First-principles data

With PBEsol+D3(BJ), we obtain for ordered Mg0.25Zn0.75O in No. 6 (remark: doubtful: it includes the strain energy of another functional's geometry) a ΔE relative to the Cc configuration of 0.022 meV/atom.
With GFN1-xTB (tight binding), we obtain for SnSi2Ge3 in No. 8 (ordered Imm2 structure) a ΔE relative to the Cc configuration of 2.749 meV/atom.
With PBEsol+D3(BJ), we obtain for dicopper tin trisulfide in No. 8 (ordered Cm structure) (remark: doubtful: it includes the strain energy of another functional's geometry) a ΔE relative to the Cc configuration of 59.71 meV/atom.
Calculations on TaNb2P3 (tantalum niobium phosphide) in No. 5 with GGA-PBEsol yield a ΔE relative to the Cc configuration of -0.311 meV/atom.